Calculated properties

C15H12CdN4O4 [P-1] was studied in r2SCAN+rVV10, where its DOS effective mass md* of the conduction band equals 11 m0, its CB effective density of states at 300 K equals 9.5e+20 cm^-3, its spacing of the two lowest CBs equals 0.00 eV, its hole effective mass equals 22 m0, its mh* (DOS) equals 11 m0 and its valence band effective density of states Nv at 300 K equals 9.5e+20 cm^-3.

FrLiCm2O4 [Cmcm] was studied in DFT-r2SCAN, where its DOS effective mass md* of the conduction band equals 0.87 m0, its CB effective density of states at 300 K equals 2.1e+19 cm^-3, its energy separation to the next conduction band of the same spin equals 0.17 eV, its hole effective mass equals 4.0 m0, its mh* (DOS) equals 6.1 m0 and its valence band effective density of states Nv at 300 K equals 3.8e+20 cm^-3.

Within r2SCAN+rVV10, C20H10N4O4 [Cmce] is found to have a DOS effective mass md* of the conduction band of 3.7 m0, a CB effective density of states at 300 K of 1.8e+20 cm^-3, a spacing of the two lowest CBs of 0.14 eV, a hole effective mass of 13 m0, a mh* (DOS) of 9.0 m0 and a valence band effective density of states Nv at 300 K of 6.8e+20 cm^-3.

NaNdSeS [R3m] was studied in r2SCAN+rVV10, where its DOS effective mass md* of the conduction band equals 1.3 m0, its CB effective density of states at 300 K equals 3.6e+19 cm^-3, its spacing of the two lowest CBs equals 2.47 eV, its hole effective mass equals 1.2 m0, its mh* (DOS) equals 2.1 m0 and its valence band effective density of states Nv at 300 K equals 7.6e+19 cm^-3.